Simulation summary

Task: estimate the r²SCAN molecular dynamics result for the recoil ejection of HfCl2 from the surface of monoclinic-phase HfO2 (-111), bare prior to replacing O with 2 Cl (0.8 per square nanometre) (Hf at z_top − 1.77 Å (z_top = highest atom), HfCl2 kicked as one unit along the outward normal with its shared ligands, bonded to the surface via 5 Hf-O and 3 Cl-Hf, A = 1.31 nm², T = 0 K, 17.1 eV recoil, single trajectory, fragment = kicked atoms + ligands that went with them − any that came off) (remark: may be off, as the trajectory didn't conserve energy well).
Answer: inward force on the departing fragment at 15.32 fs 6.60 eV/Å, inward force on the departing fragment at 31.73 fs 6.70 eV/Å, inward force on the departing fragment at 49.63 fs 4.78 eV/Å, inward force on the departing fragment at 70.63 fs 3.75 eV/Å, inward force on the departing fragment at 94.74 fs 4.06 eV/Å and inward force on the departing fragment at 125.02 fs 5.04 eV/Å